With r²SCAN + one-dimensional multiphonon theory with HSE06 coupling, we obtain for Bi on Si's site in beta-Si3N4 in P63/m (net spin 0 μB at charge -1 and 1 μB at charge -2) (remark: it has rearranged away from the named sites; other routes probably dominate; such values missed their lab check badly, and real capture can be far faster) an electron capture cross section by direct multiphonon emission at 300 K for the defect in charge state -1 of 1.4e-20 cm².
Calculations on Se_{O} in monoclinic IGZO in P2/m, #10 (ordered-cation model, O site with local environment Ga×2, Zn×2, mean 2.03 Å, N↑ − N↓ equivalent to 0 μB at q = +2 and 1 μB at q = +1) with HSE06 + one-dimensional multiphonon theory (remark: one charge is never the lowest (negative U); one vibration describes it poorly; from an extrapolated curve; other routes probably dominate; such values missed their lab check badly, and real capture can be far faster) yield an electron capture cross section by direct multiphonon emission at 300 K for the defect in charge state +2 of 1.8e-16 cm², an electron capture cross section by direct multiphonon emission at 150 K for the defect in charge state +2 of 2.6e-18 cm², an electron capture cross section by direct multiphonon emission at 450 K for the defect in charge state +2 of 9.4e-16 cm², a direct multiphonon electron capture coefficient at 300 K for the defect in charge state +2 of 4.3e-09 cm³/s and an E_σ for electron capture near 300 K, initial charge state q = +2 of 0.13 eV.
Calculations on N_{i} in wurtzite gallium nitride in P6_3mc, #186 (net spin moment: 2 μB for charge +1, 1 μB for charge 0) with DD-r²SCAN + one-dimensional multiphonon theory with HSE06 coupling (remark: other routes probably dominate; such values missed their lab check badly, and real capture can be far faster) yield an electron capture cross section by direct multiphonon emission at 300 K for the defect in charge state +1 of 1.5e-16 cm².
Calculations on Ir_{i} in diamond cubic silicon in Fd-3m, #227 (net spin moment: 1 μB for charge 0, 0 μB for charge -1) with r²SCAN + one-dimensional multiphonon theory with HSE06 coupling (remark: the carrier changes its orbital on the way; such values missed their lab check badly, and real capture can be far faster) yield an electron capture cross section by direct multiphonon emission at 300 K for the defect in charge state 0 of 2.9e-16 cm².
With HSE06 + one-dimensional multiphonon theory, we obtain for Co_{Si} in 4H-silicon carbide (at the h site of Si, total magnetic moment 3 μ_B for q = 0 and 4 μ_B for q = -1, metastable configuration for q = 0) (remark: the spin is unsure; from an extrapolated curve; other routes probably dominate; such values missed their lab check badly, and real capture can be far faster) a hole trapping cross-section at 300 K, direct multiphonon mechanism, trap charge -1 before capture of 1.9e-15 cm², a hole trapping cross-section at 150 K, direct multiphonon mechanism, trap charge -1 before capture of 3e-15 cm², a hole trapping cross-section at 450 K, direct multiphonon mechanism, trap charge -1 before capture of 1.9e-15 cm², a C_p (300 K, direct multiphonon capture, defect charge q = -1 before capture) of 1.8e-08 cm³/s and an apparent activation energy E_σ for hole capture at charge -1, from the cross-section near 300 K of -0.01 eV.
With HISS + one-dimensional multiphonon theory with HSE06 coupling, we obtain for Zn_{Al} in 2H-aluminum nitride (net spin moment: 2 μB for charge +1, 1 μB for charge 0) (remark: such values missed their lab check badly, and real capture can be far faster) a hole trapping cross-section at 300 K, direct multiphonon mechanism, trap charge 0 before capture of 3.2e-16 cm².
Calculations on As on O's site in monoclinic HfO2 in P21/c (on the O site with 4 Hf neighbours at a mean 2.20 Å, net spin 0 μB at charge +5 and 1 μB at charge +4, in a metastable form at charge +5) with DD-r²SCAN + one-dimensional multiphonon theory with HSE06 coupling (remark: it has rearranged away from the named sites; one charge is never the lowest (negative U); an unsure charge correction; from an extrapolated curve; other routes probably dominate; such values missed their lab check badly, and real capture can be far faster) yield an electron capture cross section by direct multiphonon emission at 300 K for the defect in charge state +5 of 5.2e-19 cm².
With HSE06 + one-dimensional multiphonon theory, we obtain for As_{In} in CuAu-I ordered In0.5Ga0.5As (net spin moment: 0 μB for charge +2, 1 μB for charge +1) (remark: such values missed their lab check badly, and real capture can be far faster) an electron capture cross section by direct multiphonon emission at 300 K for the defect in charge state +2 of 3.3e-13 cm², an electron capture cross section by direct multiphonon emission at 150 K for the defect in charge state +2 of 6.8e-13 cm², an electron capture cross section by direct multiphonon emission at 450 K for the defect in charge state +2 of 2e-13 cm², a direct multiphonon electron capture coefficient at 300 K for the defect in charge state +2 of 2e-05 cm³/s and an E_σ for electron capture near 300 K, initial charge state q = +2 of -0.03 eV.
With r²SCAN + one-dimensional multiphonon theory with HSE06 coupling, we obtain for Vac_{Ga} in β-gallium(III) oxide (Ga site surrounded by 4 O atoms averaging 1.84 Å away, m_tot(q = 0) = 1 μB, m_tot(q = -1) = 2 μB, q = 0 not in its ground-state configuration) (remark: one charge is never the lowest (negative U); may be a broken-symmetry spin state; the host also self-traps holes; from an extrapolated curve; other routes probably dominate; such values missed their lab check badly, and real capture can be far faster) a hole trapping cross-section at 300 K, direct multiphonon mechanism, trap charge -1 before capture of 2.9e-15 cm².
Calculations on a vacancy of O in cubic Y2O3 in Ia-3 (net spin 0 μB at charge 0 and 1 μB at charge -1) with r²SCAN + one-dimensional multiphonon theory with HSE06 coupling (remark: depends on where the coupling is taken; such values missed their lab check badly, and real capture can be far faster) yield an electron capture cross section by direct multiphonon emission at 300 K for the defect in charge state 0 of 2.4e-19 cm².
Calculations on Vac_{O} in hexagonal lanthana (O site surrounded by 4 La atoms averaging 2.39 Å away, m_tot(q = -1) = 1 μB, m_tot(q = -2) = 2 μB, q = -1 not in its ground-state configuration) with DD-r²SCAN + one-dimensional multiphonon theory with HSE06 coupling (remark: one charge is never the lowest (negative U); the spin is unsure; the carrier changes its orbital on the way; such values missed their lab check badly, and real capture can be far faster) yield an electron capture cross section by direct multiphonon emission at 300 K for the defect in charge state -1 of 2.5e-15 cm².
Calculations on Ga on Si's site next to interstitial H in alpha-quartz SiO2 in P3221 (net spin 1 μB at charge -1 and 0 μB at charge -2, in a metastable form at charge -2) with HSE06 + one-dimensional multiphonon theory (remark: it has rearranged away from the named sites; one charge is never the lowest (negative U); the pair isn't bound at some charges; the repulsion is overstated; such values missed their lab check badly, and real capture can be far faster) yield an electron capture cross section by direct multiphonon emission at 300 K for the defect in charge state -1 of 3e-20 cm², an electron capture cross section by direct multiphonon emission at 150 K for the defect in charge state -1 of 3e-23 cm², an electron capture cross section by direct multiphonon emission at 450 K for the defect in charge state -1 of 6.2e-19 cm², a direct multiphonon electron capture coefficient at 300 K for the defect in charge state -1 of 5e-13 cm³/s and an E_σ for electron capture near 300 K, initial charge state q = -1 of 0.21 eV.
With HISS + one-dimensional multiphonon theory with HSE06 coupling, we obtain for Vac_{In} in zinc-blende indium phosphide in F-43m, #216 (net spin moment: 1 μB for charge -2, 0 μB for charge -3) (remark: from an extrapolated curve; other routes probably dominate; such values missed their lab check badly, and real capture can be far faster) a hole trapping cross-section at 300 K, direct multiphonon mechanism, trap charge -3 before capture of 6.1e-22 cm².
Calculations on W on Hf's site in HfZrO4 in Pc (net spin 2 μB at charge 0 and 3 μB at charge -1) with HSE06 + one-dimensional multiphonon theory (remark: from an extrapolated curve; such values missed their lab check badly, and real capture can be far faster) yield an electron capture cross section by direct multiphonon emission at 300 K for the defect in charge state 0 of 2.9e-16 cm², an electron capture cross section by direct multiphonon emission at 150 K for the defect in charge state 0 of 3.1e-16 cm², an electron capture cross section by direct multiphonon emission at 450 K for the defect in charge state 0 of 2.8e-16 cm², a direct multiphonon electron capture coefficient at 300 K for the defect in charge state 0 of 2.6e-09 cm³/s and an E_σ for electron capture near 300 K, initial charge state q = 0 of 0.00 eV.
Calculations on Vac_{Zn} in wurtzite zinc oxide (net spin moment: 3 μB for charge +1, 2 μB for charge 0) with HISS + one-dimensional multiphonon theory with HSE06 coupling (remark: depends on where the coupling is taken; such values missed their lab check badly, and real capture can be far faster) yield a hole trapping cross-section at 300 K, direct multiphonon mechanism, trap charge 0 before capture of 8.8e-15 cm².
With HSE06 + one-dimensional multiphonon theory, we obtain for Li_{In} in cubic indium(III) oxide (on In bonded to 6 O at 2.19 Å on average, magnetization 1 μB per cell at charge +1 and 0 μB per cell at charge 0) (remark: the same atoms are lower as another defect; the carrier changes its orbital on the way; the host also self-traps holes; from an extrapolated curve; near or past the s-wave limit, so it only shows fast capture; depends on where the coupling is taken; such values missed their lab check badly, and real capture can be far faster) a hole trapping cross-section at 300 K, direct multiphonon mechanism, trap charge 0 before capture of 3.4e-15 cm², a hole trapping cross-section at 150 K, direct multiphonon mechanism, trap charge 0 before capture of 3.3e-15 cm², a hole trapping cross-section at 450 K, direct multiphonon mechanism, trap charge 0 before capture of 3.4e-15 cm², a C_p (300 K, direct multiphonon capture, defect charge q = 0 before capture) of 1.8e-08 cm³/s and an apparent activation energy E_σ for hole capture at charge 0, from the cross-section near 300 K of 0.00 eV.